Computed values

[LAK] AuTi7 in No. 123: density of states within about 0.2 eV of the Fermi energy = 1.279 states/eV per atom
[SCAN] CuAl5 in P-3m1: density of states within about 0.2 eV of the Fermi energy = 0.397 states/eV per atom
[LDA] InCuTe2 in No. 160: density of states within about 0.2 eV of the Fermi energy = 0.126 states/eV per atom
[r²SCAN] Ca2RhCuGa in Imm2, at 2 GPa: density of states within about 0.2 eV of the Fermi energy = 0.476 states/eV per atom
[GGA-PBEsol] CaAg3Ga2 in Cmmm: density of states within about 0.2 eV of the Fermi energy = 0.343 states/eV per atom, G_H = 36.12 GPa, E_Hill = 94.23 GPa, orientationally averaged unscreened plasma frequency = 5.978 eV, direction-averaged resistivity scaling figure of merit (ρ_0λ) = 12.70 10⁻¹⁶ Ω m², Poisson's ratio ν_H in the Hill approximation = 0.304
[GGA-PBEsol] MnCs2I5Br in No. 107: density of states within about 0.2 eV of the Fermi energy = 0.199 states/eV per atom, spin polarization around the Fermi energy = 29.64 %, G_H = 5.77 GPa, E_Hill = 14.80 GPa, elastic constant C11 = 20.84 GPa, elastic constant C12 = 3.57 GPa
[WC] MgCu4Sn in F-43m: density of states within about 0.2 eV of the Fermi energy = 0.151 states/eV per atom
[r²SCAN] Pt2Te in No. 194, +3% uniaxial strain along [1-100]: density of states within about 0.2 eV of the Fermi energy = 0.477 states/eV per atom, strain energy per atom = 5.433 meV per atom, stress along the uniaxial loading direction (positive for tension) = 3.019 GPa
[PBEsol+SOC] LaC2 in No. 139, on the lattice of EuC2: density of states within about 0.2 eV of the Fermi energy = 0.303 states/eV per atom
[HSE03+SOC] Zr3Hf2AlC2 in P3m1, on the lattice of Zr3Ta2AlC2: density of states within about 0.2 eV of the Fermi energy = 0.314 states/eV per atom
[r2SCAN+rVV10] AlNiTa in No. 187, on the lattice of TaNiGa: density of states within about 0.2 eV of the Fermi energy = 0.627 states/eV per atom, average Fermi velocity = 2.638 10⁵ m/s, spin polarization around the Fermi energy = -32.82 %, highest spin moment of any atom = 0.212 μB
[HSE] Ni5Re in No. 189: density of states within about 0.2 eV of the Fermi energy = 0.694 states/eV per atom
[mBEEF] CrMn2Si in Fm-3m: density of states within about 0.2 eV of the Fermi energy = 0.517 states/eV per atom, average Fermi velocity = 2.156 10⁵ m/s
[BEEF-vdW] ZnAgAu2 in No. 166, on the lattice of Au2AgAl: density of states within about 0.2 eV of the Fermi energy = 0.314 states/eV per atom, average Fermi velocity = 10.24 10⁵ m/s
[r²SCAN] InNi4Ge3 in No. 229: density of states within about 0.2 eV of the Fermi energy = 0.450 states/eV per atom
[HSE] Ga2BaGe2 in No. 139: density of states within about 0.2 eV of the Fermi energy = 0.266 states/eV per atom, G_H = 14.24 GPa, E_Hill = 38.72 GPa, elastic constant C11 = 66.11 GPa, elastic constant C12 = 43.09 GPa, elastic constant C13 = 37.44 GPa